## Zr2Co (space group I4/mmm)
EAM (force field) results
min. optical phonon freq. at Γ (imag. as negative): 142.0 cm^-1

## orthorhombic Pb3CdSSe3 (space group Imm2, No. 44), +1% (001) biaxial strain, out-of-plane dimension fixed
r2SCAN+rVV10 results
remark: without LO-TO splitting
highest-frequency Γ mode without LO–TO splitting: 222 cm^-1

## Al2PBi (space group I-42d)
DFT-PBEsol results
theoretical minimum direct energy gap: 0.822 eV

## hexagonal HfWS2Te2 (space group P-6m2, No. 187)
rVV10 results
min. optical phonon freq. at Γ (imag. as negative): 21.34 cm^-1

## tetragonal InGaSb2 (space group P-4m2, No. 115)
mBJ results
theoretical minimum direct energy gap: 0.419 eV
experimental value: Ga0.5In0.5Sb (alloy, F-43m): band gap = 0.34 eV

## Ba2CaSbBr2Cl (space group P4/mmm)
rev-vdW-DF2 results
volume: 40.6 Å^3/atom

## Y3InO (space group Pm-3m)
hybrid DFT (HSE06) results
enthalpy of formation: -1.50 eV atom⁻¹

## Rb6ICl5 (space group P-62m)
DFT-PBEsol results
v_t (polycrystal): 1.507 km/s
elastic Debye temperature θ_D: 150.1 K